Computed values

Calculations on N_Si at a Si dangling-bond site backed by three Si atoms near the Si(001)/SiO2 interface (0.8 Å on the silicon side of interface no. 2) with hybrid DFT (HSE06) (remark: one site in one model; shallow levels aren't counted) yield a stable charge q for EV ≤ EF ≤ EC of Si of 0.00 e.
With hybrid DFT (HSE06), we obtain for Si on Hf's site near the interface of Hf0.5Zr0.5O2/SiO2 on Si(001) (0.9 Å into the amorphous Hf0.5Zr0.5O2 from interface 2, the first interface of SiO2 with Hf0.5Zr0.5O2, at a site bonded to 6 O) (remark: one site in one model; shallow levels aren't counted) a stable charge q for EV ≤ EF ≤ EC of Si of 0.00 e.
With hybrid DFT (HSE06), we obtain for interstitial H in the HfSiO4/Si(001) interface region (amorphous HfSiO4 side, 0.2 Å from Si/HfSiO4 interface 1 at the upper Si(001) face, +1 charge state bonded to 1 Si, -1 state to 1 Si) (remark: one site in one model; shallow levels aren't counted) a stable charge q for EV ≤ EF ≤ EC of Si of 1 e.